Computed values

Cs3FeCl5 [I4/mcm] by DFT-HSE06 -> calculated direct band gap 3.63 eV
SmPtF7 [P21/c] by DFT-HSE06 (remark: 4f levels left out) -> calculated direct band gap 4.70 eV, calculated band gap including spin-orbit coupling 4.49 eV, calculated minimum direct band gap with spin-orbit coupling 4.49 eV